Computed values

compound	system	theory	remark	atomic p spin population ρ$_p$ (PAW sphere) [electrons]
ferroelectric orthorhombic HfO$_2$	nearest-neighbor Si$_{\mathrm{Hf}}$–Zr$_{\mathrm{Hf}}$ pair, charge +1, spin 1/2, about C1 symmetry, nucleus: O with 1 Si at 1.87 Å and 2 Hf at 2.10 to 2.23 Å, 2.22 Å from the atom with the most spin	HSE	the electron may be partly the host's own	0.223